DFT results

indium gallium aluminum phosphide InGaAl₂P₄ (space group P4̄2m), +0.8% axial strain in the [001] direction; GFN1-xTB (tight binding) (remark: without LO-TO splitting); maximum zone-center phonon frequency (no LO-TO splitting): 369 cm-1
Zr3SnO (space group Pm-3m); r2SCAN meta-GGA (remark: without LO-TO splitting); maximum zone-center phonon frequency (no LO-TO splitting): 445 cm-1
InGa$_{3}$P$_{3}$As (space group No. 38); GFN1-xTB (tight binding) (remark: without LO-TO splitting); maximum zone-center phonon frequency (no LO-TO splitting): 337 cm-1
AgNi$_{2}$VS$_{4}$ (space group No. 111), ε_[110] = +2.4%, uniaxial; MACE-MPA-0 (machine-learned potential) (remark: without LO-TO splitting); maximum zone-center phonon frequency (no LO-TO splitting): 369 cm-1
Ag$_{3}$RbS$_{2}$ (space group No. 115), at 0.5 GPa; r2SCAN meta-GGA (remark: without LO-TO splitting); maximum zone-center phonon frequency (no LO-TO splitting): 243 cm-1
KLa$_{2}$NbO$_{6}$ (space group No. 12), (001) biaxial strain, ε = -2%; r2SCAN meta-GGA (remark: without LO-TO splitting); maximum zone-center phonon frequency (no LO-TO splitting): 798 cm-1
MgTi5 (space group P-6m2); r2SCAN meta-GGA (remark: without LO-TO splitting); maximum zone-center phonon frequency (no LO-TO splitting): 275 cm-1
CuAg2Al (space group I4/mmm), on the lattice of CuAg2In; DFT (PBEsol) (remark: without LO-TO splitting); maximum zone-center phonon frequency (no LO-TO splitting): 192 cm-1
LaFeF$_{6}$ (space group No. 225), (110) biaxial strain, ε = +0.8%; PET-OMat-S (machine-learned potential) (remark: without LO-TO splitting); maximum zone-center phonon frequency (no LO-TO splitting): 580 cm-1
AuCoTe2 (space group P63/mmc); r2SCAN meta-GGA (remark: without LO-TO splitting); maximum zone-center phonon frequency (no LO-TO splitting): 264 cm-1
Cu2SnS3 (space group Imm2), at 6 GPa; DFT (PBEsol) (remark: without LO-TO splitting); maximum zone-center phonon frequency (no LO-TO splitting): 375 cm-1
L21 TiCo$_{2}$Al; rVV10 (remark: without LO-TO splitting); maximum zone-center phonon frequency (no LO-TO splitting): 336 cm-1
Ta$_{7}$Mo (space group No. 65), (010) biaxial strain, ε = -0.8%; EAM (force field) (remark: without LO-TO splitting); maximum zone-center phonon frequency (no LO-TO splitting): 188 cm-1
HgGeF$_{6}$ (space group No. 148); HSE06 hybrid DFT (remark: without LO-TO splitting); maximum zone-center phonon frequency (no LO-TO splitting): 644 cm-1
Zn$_{2}$In$_{3}$ (space group No. 164); DFT (PBEsol) (remark: without LO-TO splitting); maximum zone-center phonon frequency (no LO-TO splitting): 144 cm-1
TaW$_{2}$Nb (space group No. 6); DFT (PBEsol) (remark: without LO-TO splitting); maximum zone-center phonon frequency (no LO-TO splitting): 234 cm-1
HgZnSn$_{2}$Bi$_{4}$ (space group No. 82); DFT (PBEsol) (remark: without LO-TO splitting); maximum zone-center phonon frequency (no LO-TO splitting): 159 cm-1
LiC$_{2}$O$_{2}$ (space group No. 12), +2% (010) biaxial strain, out-of-plane dimension fixed; HSE06 hybrid DFT (remark: without LO-TO splitting); maximum zone-center phonon frequency (no LO-TO splitting): 1885 cm-1
BaAuO4 (space group P-1), on the lattice of BaCuO4; DFT (PBEsol) (remark: without LO-TO splitting); maximum zone-center phonon frequency (no LO-TO splitting): 1171 cm-1
Cd$_{3}$Al$_{3}$Sb$_{3}$SO$_{2}$ (space group No. 8); DFT (PBEsol) (remark: without LO-TO splitting); maximum zone-center phonon frequency (no LO-TO splitting): 665 cm-1
CdHg$_{3}$ZnS$_{5}$ (space group No. 160); r2SCAN meta-GGA (remark: without LO-TO splitting); maximum zone-center phonon frequency (no LO-TO splitting): 320 cm-1
NbRu$_{3}$B (space group No. 221); HSE06 hybrid DFT (remark: without LO-TO splitting); maximum zone-center phonon frequency (no LO-TO splitting): 694 cm-1
In5As4Sb (space group R3m); PET-MAD-S 1.6 (machine-learned potential) (remark: without LO-TO splitting); maximum zone-center phonon frequency (no LO-TO splitting): 224 cm-1
InAl$_{3}$N$_{4}$ (space group No. 25); r2SCAN+D3(BJ)-ATM (remark: without LO-TO splitting); maximum zone-center phonon frequency (no LO-TO splitting): 761 cm-1
Sc$_{2}$ZrIn (space group No. 123), (001) biaxial strain, ε = -1%; DFT-LDA (remark: without LO-TO splitting); maximum zone-center phonon frequency (no LO-TO splitting): 215 cm-1
VSn$_{2}$I$_{6}$ (space group No. 12); rVV10 (remark: without LO-TO splitting); maximum zone-center phonon frequency (no LO-TO splitting): 181 cm-1
Zr$_{2}$AuCu (space group No. 123); DFT (PBEsol) (remark: without LO-TO splitting); maximum zone-center phonon frequency (no LO-TO splitting): 204 cm-1
CuAg$_{2}$In (space group No. 139); optB88-vdW (remark: without LO-TO splitting); maximum zone-center phonon frequency (no LO-TO splitting): 151 cm-1
ScZr$_{4}$ (space group No. 87); HSEsol (remark: without LO-TO splitting); maximum zone-center phonon frequency (no LO-TO splitting): 211 cm-1
TiP-type molybdenum monocarbide, at 8 GPa; HISS (remark: without LO-TO splitting); maximum zone-center phonon frequency (no LO-TO splitting): 770 cm-1
Pb$_{9}$Te$_{2}$Se (space group No. 12); MACE-MPA-0 (machine-learned potential) (remark: without LO-TO splitting); maximum zone-center phonon frequency (no LO-TO splitting): 117 cm-1
W5Cr (space group P4/mmm); HISS (remark: without LO-TO splitting); maximum zone-center phonon frequency (no LO-TO splitting): 350 cm-1